the first transition state in the aqueous cleavage of the Si-O bond of Si(OSiH3)F2-OSiH3 (a cluster model of SiO2) by F⁻ (3 further explicit waters, etchant at 1 mol/L, associative path; at this point: Si-F forms) was studied in ωB97M-V/SMD//B3LYP-D4, where its Wiberg bond index (WBI) for the Si-O bond to the departing group equals 0.75, its q_IAO(central Si) equals 2.03 e, its net atomic charge of the leaving O from IAO population analysis equals -1.01 e and its Wiberg bond order of the Si–F bond being formed equals 0.15. Within ωB97M-V/SMD//B3LYP-D4, the third transition state in the aqueous cleavage of the Si-O bond of SiF-O at a corner of the cage Si4O6, whose other corners bear H (a cluster model of SiO2) by H3PO4 (3 further explicit waters, etchant at 1 mol/L, associative path; at this point: H transfer) is found to have a Wiberg bond index (WBI) for the Si-O bond to the departing group of 0.43, a q_IAO(central Si) of 1.86 e and a net atomic charge of the leaving O from IAO population analysis of -0.88 e. the first transition state in the aqueous cleavage of the Si-O bond of Si(CH2Cl)(OH)2-OSiH3 (a cluster model of a low-k film or a silane's monolayer) by H3PO4 (3 further explicit waters, etchant at 1 mol/L, associative path; at this point: Si-O forms) was studied in ωB97M-V/SMD//B3LYP-D4, where its Wiberg bond index (WBI) for the Si-O bond to the departing group equals 0.72, its q_IAO(central Si) equals 1.79 e, its net atomic charge of the leaving O from IAO population analysis equals -1.01 e and its Wiberg bond order of the Si–O bond being formed equals 0.25. the third intermediate in the aqueous cleavage of the Si-O bond of SiF3-OB(OH)2 (a cluster model of borosilicate glass) by water (3 further explicit waters, in pure water, associative path; at this point: adduct) was studied in ωB97M-V/SMD//B3LYP-D4, where its Wiberg bond index (WBI) for the Si-O bond to the departing group equals 0.32, its q_IAO(central Si) equals 2.04 e and its net atomic charge of the leaving O from IAO population analysis equals -0.71 e. Within ωB97M-V/SMD//B3LYP-D4, the first intermediate in the aqueous cleavage of the Si-O bond of Si(OSiH3)2(NH2)-OSiH3 (a cluster model of silicon oxynitride) by HF (3 further explicit waters, etchant at 1 mol/L, associative path; at this point: adduct) is found to have a Wiberg bond index (WBI) for the Si-O bond to the departing group of 0.68, a q_IAO(central Si) of 1.89 e, a net atomic charge of the leaving O from IAO population analysis of -1.00 e and a Wiberg bond index (WBI) for the new Si-F bond of 0.48. Within ωB97M-V/SMD//B3LYP-D4, the second transition state in the aqueous cleavage of the Si-O bond of Si(OSiH3)2(OH)-OSiH3 (a cluster model of SiO2) by two HF (3 further explicit waters, etchant at 1 mol/L, its parts already together, associative path; at this point: H transfer) is found to have a Wiberg bond index (WBI) for the Si-O bond to the departing group of 0.43, a q_IAO(central Si) of 1.91 e and a net atomic charge of the leaving O from IAO population analysis of -0.90 e. the second transition state in the aqueous cleavage of the Si-O bond of SiH(OSiH3)2-OSiH3 (a cluster model of hydrogen silsesquioxane) by F⁻ (3 further explicit waters, etchant at 1 mol/L, associative path; at this point: Si-O breaks) was studied in ωB97M-V/SMD//B3LYP-D4, where its Wiberg bond index (WBI) for the Si-O bond to the departing group equals 0.14, its q_IAO(central Si) equals 1.71 e and its net atomic charge of the leaving O from IAO population analysis equals -1.04 e. Within ωB97M-V/SMD//B3LYP-D4, the first activated complex in the rupture of the Si–O linkage of SiF3-OSi(OH)3 (cluster representing SiO2) by H2O with the participation of NH3 in the aqueous phase (3 further explicit waters, etchant at 1 mol/L, associative path; at this point: Si-O forms) is found to have a Wiberg bond index (WBI) for the Si-O bond to the departing group of 0.81, a q_IAO(central Si) of 2.10 e, a net atomic charge of the leaving O from IAO population analysis of -1.02 e and a Wiberg bond order of the Si–O bond being formed of 0.12.